tetragonal K3AgF4 [I4/mmm] was studied in r2SCAN, where its average K Bader charge equals 0.87 e, its average Ag Bader charge equals 0.72 e and its average F Bader charge equals -0.83 e. orthorhombic MgCoO3 [Pnma] was studied in r²SCAN+U, where its average Mg Bader charge equals 1.77 e, its average Co Bader charge equals 1.67 e and its average O Bader charge equals -1.15 e. Within r²SCAN+U+rVV10, Cs3W2OCl10 [I4/mmm] is found to have an average Cs Bader charge of 0.89 e, an average W Bader charge of 2.38 e, an average O Bader charge of -1.03 e and an average Cl Bader charge of -0.64 e. Within r2SCAN, orthorhombic Li2SO4 [Cmcm] is found to have an average Li Bader charge of 0.92 e, an average S Bader charge of 4.08 e and an average O Bader charge of -1.48 e. orthorhombic YPtGa [Pnma] was studied in r2SCAN, where its average Y Bader charge equals 1.76 e, its average Pt Bader charge equals -1.82 e and its average Ga Bader charge equals 0.07 e. tetragonal Cs9AlO4 [I4/mcm] was studied in r²SCAN+rVV10, where its average Cs Bader charge equals 0.43 e, its average Al Bader charge equals 2.52 e and its average O Bader charge equals -1.60 e. Y2ScRu3 [Cmmm] was studied in r2SCAN, where its average Y Bader charge equals 1.48 e, its average Sc Bader charge equals 1.50 e and its average Ru Bader charge equals -1.49 e. tetragonal RhGa5 [I4/mcm] was studied in r2SCAN, where its average Rh Bader charge equals -1.02 e and its average Ga Bader charge equals 0.20 e. monoclinic BaAl4Se7 [Pc] was studied in r²SCAN+rVV10, where its average Ba Bader charge equals 1.57 e, its average Al Bader charge equals 2.22 e and its average Se Bader charge equals -1.49 e. trigonal TlHgScCl6 [P-31c] was studied in r²SCAN+rVV10, where its average Tl Bader charge equals 0.80 e, its average Hg Bader charge equals 0.98 e, its average Sc Bader charge equals 2.03 e and its average Cl Bader charge equals -0.63 e. Within r2SCAN, cubic Pd3Ge [Pm-3m] is found to have an average Pd Bader charge of -0.17 e and an average Ge Bader charge of 0.50 e. Within r2SCAN, orthorhombic Ti3Mn4Ge4 [Immm] is found to have an average Ti Bader charge of 1.31 e, an average Mn Bader charge of 0.20 e and an average Ge Bader charge of -1.18 e. monoclinic Ag3SCl [P2_1] was studied in r2SCAN, where its average Ag Bader charge equals 0.44 e, its average S Bader charge equals -0.70 e and its average Cl Bader charge equals -0.62 e. Within r2SCAN, Ba4Sr5 [P63/mcm] is found to have an average Ba Bader charge of 0.36 e and an average Sr Bader charge of -0.27 e. monoclinic SrSn5Br12 [C2/m] was studied in r²SCAN+rVV10, where its average Sr Bader charge equals 1.58 e, its average Sn Bader charge equals 1.19 e and its average Br Bader charge equals -0.63 e. Within r2SCAN, orthorhombic NiSn4 [Fddd] is found to have an average Ni Bader charge of -0.42 e and an average Sn Bader charge of 0.10 e.